LAK on r²SCAN geometries predicts that an O atom (bonded to 2 In and 1 Ga; 2.88 Å from the defect) at interstitial H (charge -1; as a hydroxyl; nearest metals Zn at 2.4 Å, Ga at 2.4 Å, Ga at 2.8 Å, Ga at 3.4 Å and Ga at 3.6 Å) in amorphous InGaZnO4 quenched at 270 K/ps (remark: such values missed their lab check; a learned potential made the glass; metals trap two of the electrons, and in HSE06 such forms are almost never as stable as charge +1; includes a lasting rearrangement of the glass) has a quadrupole coupling C_Q of ¹⁷O of 5.56 MHz.